AgTi6Sb2 in P-62m, #189 by r²SCAN -> mean net atomic charge of Ti from Bader analysis 1.01 e, mean net atomic charge of Ag from Bader analysis -2.23 e, mean net atomic charge of Sb from Bader analysis -1.91 e
V10BaO17 in C2/c, #15 by r²SCAN+U -> mean net atomic charge of Ba from Bader analysis 1.64 e, mean net atomic charge of V from Bader analysis 1.98 e, mean net atomic charge of O from Bader analysis -1.26 e
Pt12FeMg3 in P4/mmm, #123 by r²SCAN -> mean net atomic charge of Mg from Bader analysis 1.66 e, mean net atomic charge of Fe from Bader analysis 1.06 e, mean net atomic charge of Pt from Bader analysis -0.50 e
SmSrKBr6 in P-31c, #163 by r²SCAN+rVV10 -> mean net atomic charge of K from Bader analysis 0.86 e, mean net atomic charge of Sr from Bader analysis 1.59 e, mean net atomic charge of Sm from Bader analysis 2.04 e, mean net atomic charge of Br from Bader analysis -0.75 e
PtRhB in Fdd2, #43 by r²SCAN -> mean net atomic charge of Rh from Bader analysis -0.03 e, mean net atomic charge of Pt from Bader analysis -0.22 e, mean net atomic charge of B from Bader analysis 0.24 e
antifluorite magnesium silicide by r²SCAN -> mean net atomic charge of Mg from Bader analysis 1.56 e, mean net atomic charge of Si from Bader analysis -3.11 e
CrTeS in F-43m, #216 by r²SCAN -> mean net atomic charge of Cr from Bader analysis 1.17 e, mean net atomic charge of Te from Bader analysis -0.32 e, mean net atomic charge of S from Bader analysis -0.85 e
YLiOTe in P4/nmm, #129 by r²SCAN -> mean net atomic charge of Li from Bader analysis 0.86 e, mean net atomic charge of Y from Bader analysis 2.16 e, mean net atomic charge of O from Bader analysis -1.44 e, mean net atomic charge of Te from Bader analysis -1.57 e
Y4Sb2AsTe in P2/m, #10 by r²SCAN+rVV10 -> mean net atomic charge of Y from Bader analysis 1.74 e, mean net atomic charge of Sb from Bader analysis -1.79 e, mean net atomic charge of As from Bader analysis -1.91 e, mean net atomic charge of Te from Bader analysis -1.47 e
MoRb3H7 in Fmm2, #42 by r²SCAN -> mean net atomic charge of Rb from Bader analysis 0.81 e, mean net atomic charge of Mo from Bader analysis 1.35 e, mean net atomic charge of H from Bader analysis -0.54 e
Pd3Y in P63/mmc, #194 by r²SCAN -> mean net atomic charge of Y from Bader analysis 1.75 e, mean net atomic charge of Pd from Bader analysis -0.58 e
Ba2Zn6Sn3 in P-62m by r²SCAN -> mean net atomic charge of Ba from Bader analysis 1.23 e, mean net atomic charge of Zn from Bader analysis -0.06 e, mean net atomic charge of Sn from Bader analysis -0.70 e
MoK2Br4F2 in Fmmm, #69 by r²SCAN+U+rVV10 -> mean net atomic charge of K from Bader analysis 0.86 e, mean net atomic charge of Mo from Bader analysis 2.09 e, mean net atomic charge of Br from Bader analysis -0.60 e, mean net atomic charge of F from Bader analysis -0.70 e
CuNi3Ca2 in R-3m, #166 by r²SCAN -> mean net atomic charge of Ca from Bader analysis 1.25 e, mean net atomic charge of Ni from Bader analysis -0.66 e, mean net atomic charge of Cu from Bader analysis -0.53 e
CuSr2O2IBr in I4mm, #107 by r²SCAN+U+rVV10 -> mean net atomic charge of Sr from Bader analysis 1.56 e, mean net atomic charge of Cu from Bader analysis 1.05 e, mean net atomic charge of O from Bader analysis -1.32 e, mean net atomic charge of I from Bader analysis -0.74 e, mean net atomic charge of Br from Bader analysis -0.78 e
CoRhSn4 in C2/c by r²SCAN -> mean net atomic charge of Co from Bader analysis -0.46 e, mean net atomic charge of Rh from Bader analysis -0.86 e, mean net atomic charge of Sn from Bader analysis 0.33 e